Computed values

| crystal | space group | system | method | remark | result |
|---|---|---|---|---|---|
| Fe5Ni | - | (010) film, about 15 Å thick ({110} on the underlying cubic axes), with Cr for the outermost Fe | HSE06 | doubtful: the result may owe much to the strain of another method's geometry | density of states within about 0.2 eV of the Fermi energy 0.382 states/eV per atom; spin polarization near the Fermi level -23.15 %; largest local spin magnetic moment μ_spin 3.179 μB |
| Y2NBi | P4/nmm | - | WC | - | density of states within about 0.2 eV of the Fermi energy 0.111 states/eV per atom |